Simulation summary

formula  system  theory  remark  result
the reaction Al(CH3)F2* → AlF2* + CH3* on Al-terminated γ-TiAl(110)  -  harmonic transition-state theory on RPBE//rev-vdW-DF2  only an estimate, as no saddle converged  log10 k_fwd (s⁻¹) at 200 °C 4.1; log10 k_fwd (s⁻¹) at 300 °C 5.6; log10 k_fwd (s⁻¹) at 400 °C 6.7; log10 of the reverse rate constant in s⁻¹ at 300 °C, per site at unit coverages 9.1; log10 of the probability of reaction per surface impingement from the gas at 300 °C -0.9
SiH3I* → SiH3* + I* on the Si-terminated Mo3Si(110) surface  -  harmonic transition-state theory on r²SCAN+rVV10//rev-vdW-DF2  the same calculation in rev-vdW-DF2 missed its lab check on barriers; it probably has a faster way to split  log10 k_fwd (s⁻¹) at 200 °C 12.0; log10 k_fwd (s⁻¹) at 300 °C 12.1; log10 k_fwd (s⁻¹) at 400 °C 12.2; log10 of the reverse rate constant in s⁻¹ at 300 °C, per site at unit coverages 9.5; log10 of the probability of reaction per surface impingement from the gas at 300 °C 0.0
methylated amorphous SiO2 (a model of SiOCH), with 2.8 Si-CH3 and 1.4 OH per nm²  tetrakis(dimethylamido)hafnium adsorbed on a full inhibitor layer of (dimethylamino)trimethylsilane (bound by SiMe3(NMe2) + H* → SiC3H9* + C2H7N; 0.7 per nm²), 1.45 nm² cell  ωB97M-V//r²SCAN+rVV10  not checked against measurements; one patch of a glass that a learned potential made; the slab may have a lower form  adsorption energy for molecular (undissociated) adsorption, negative if favourable -0.96 eV
InGaZnO4 (amorphous, quench rate = 3 K/ps)  Ga atom (bonded to 4 O at 1.83 to 1.88 Å) (the higher in coupling of 2 such), quenched structure 7, no defects  LAK on r²SCAN geometries  such values missed their lab check; a learned potential made the glass  C_Q (e²qQ/h) of ⁷¹Ga 18.3 MHz
CH2-bridged OSG (SiCOH) with CH2 at 25% of the bridging sites (modeled as Si32C16O48H32)  reaction Si-C + NH3 → Si-NH2 + H-C of one molecule with one Si-C bond, attack at the Si of one SiO1C3 unit, 1.88 Å bond picked for low saddle-point energy, leaving C attached to 2 H and 2 Si at 103°, 112° and 120° to this bond  rev-vdW-DF2 on r²SCAN+rVV10 geometries  barely checked against measurements; the glass is a bond-switching model; probably about 0.2 eV too low, to judge by coupled cluster on molecules  saddle-point energy (isolated molecule + pristine glass taken as zero) 1.51 eV; activation energy relative to the molecule's lowest-energy state next to the bond 0.73 eV
Hf0.5Zr0.5O2:Ce (Pca2₁, Ce on 12.5% of cation sites)  biaxially strained (-2%) (111) film, one Hf14Zr14Ce4O64 special quasi-random supercell, monodomain state, direction 1 the long axis and direction 3 the polar axis, with P measured from fluorite  r²SCAN+rVV10  not checked against measurements  stiffness coefficient C11 401 GPa; stiffness coefficient C22 403 GPa; stiffness coefficient C33 389 GPa; stiffness coefficient C23 146 GPa; stiffness coefficient C13 142 GPa; stiffness coefficient C12 171 GPa
Pca2₁ HfO2  coherent (nucleation-free) switching via the tetragonal phase, (011) film, 0% biaxial strain  r²SCAN  not checked against measurements  ΔEsw (switching barrier) 86.0 meV per formula unit; ferroelectric polarization Ps along c, half of the total reversal 2P_s 52.1 μC cm⁻²
In-doped Ge (Fd-3m, 3.12 at.% substitutional In, 1.4×10²¹ cm⁻³)  non-SOC calculation, ordered array of neutral impurities, host at its undoped r2SCAN lattice constants, conduction band edge defined at L  LAK on r²SCAN geometries  not checked against measurements  Ec(Γ) − E_CBM in the undoped host 0.032 eV; Δ(EΓ − Ec) of the Γ conduction valley on doping -0.002 eV; Δ-valley energy at 0.81 Γ–X relative to the CBM (undoped) 0.301 eV; doping-induced shift of the conduction band valley at 0.81 of the way from Γ to X relative to the band edge -0.010 eV